We ran r2SCAN on HSE06 geometries on zinc replacing aluminum paired with zirconium replacing aluminum in aluminum nitride (Q = +1, S = 1/2, point group ~Cs) and found that its net spin on all the Al atoms is 0.00 electrons, its net spin on all the N atoms is 0.94 electrons, its net spin on all the Zn atoms is 0.06 electrons and its net spin on all the Zr atoms is 0.00 electrons. We ran r2SCAN on HSE06 geometries on ruthenium replacing aluminum in sapphire (alumina) (q = 0, S = 1/2, approximately C3 symmetry) and found that its net spin on all the Al atoms is 0.01 electrons, its net spin on all the O atoms is 0.18 electrons and its net spin on all the Ru atoms is 0.81 electrons.